Calculated properties

According to r2SCAN+rVV10, the PbBrF(001)/Cu₂O(110) interface has a shortest distance across of 2.33 Å.

At the r²SCAN level, Ga₂NV₆ (P3̄m1, no. 164) shows a density of 6.73 g/cm³, an energy above competing phases of -7 meV/atom, a cohesive energy of 4.84 eV/atom and a states at Fermi level of 0.67 per eV per atom.

At the r2SCAN+rVV10 level, the SrF₂(111)/SrMg₂Bi₂(0001) interface shows a work of separation of 0.659 J/m², a shortest distance across of 1.98 Å and an interface dipole of -0.723 eV.

At the r2SCAN+rVV10 level, the Sn(100)/TiC(100) interface shows a work of separation of 1.61 J/m², a shortest distance across of 2.32 Å and a contact potential of -0.574 eV.

At the r2SCAN+rVV10 level, P4mm BaTiO3(110) on P42/mnm MnF2(110), fit 2 shows a work of separation of 1.42 J/m², a shortest distance across of 1.98 Å and an interface dipole of -0.705 eV.

At the r2SCAN+rVV10 level, the TbAs(100)/BaCu₂Se₂(100) interface shows a shortest distance across of 2.35 Å and an interface dipole of -0.536 eV.

At the r2SCAN+rVV10 with HSE06 band edges level, InS(101) covered by Ti₂AlC(0001) (remark: this method failed a lab check: a barrier's change between two metals on one substrate) shows an electron barrier of 0.689 eV and a hole barrier of 1.20 eV.

At the r2SCAN+rVV10 with HSE06 band edges level, a FeP₂(010)/PbS(111) junction shows a valence offset (film less substrate) of -1.27 eV and a conduction offset (film less substrate) of -0.0998 eV.

At the r2SCAN+rVV10 level, the AgScSe₂(101̄0)/CuInS₂(101) interface shows a work of separation of 0.638 J/m², a shortest distance across of 2.51 Å and an interface dipole of -0.369 eV.

At the r2SCAN+rVV10 level, the PaN(111)/Cu₂O(111) interface shows a shortest distance across of 2.19 Å and an interface dipole of -1.08 eV.

At the r2SCAN+rVV10 level, chromium trioxide (Ama2, no. 40) shows a net moment of 0.0 μB per atom.

At the r2SCAN+rVV10 level, Ru(0001) deposited on LaOBr(001) (matlockite structure) shows a spacing of 2.61 Å.

According to r2SCAN+rVV10, the TiSi(210)/Al(111) interface, lattice match 2 has a work of separation of 2.15 J/m², a shortest distance across of 2.42 Å and a contact potential of 0.337 eV.

According to r2SCAN+rVV10, the TbZn(100)/Ba₂HfS₄(001) interface has a shortest distance across of 3.12 Å and an interface dipole of 1.10 eV.

At the r2SCAN+rVV10 level, Pnma YScO3(100) on Fm-3m LaN(100) shows a work of separation of 1.04 J/m², a shortest distance across of 2.26 Å and an interface dipole of 0.627 eV.

According to r2SCAN+rVV10 with HSE06 band edges, an AlGaN₂(100) [wurtzite (11-20)]/ZrS₃(001) junction has a valence offset (film less substrate) of 0.0364 eV and a conduction offset (film less substrate) of 2.46 eV.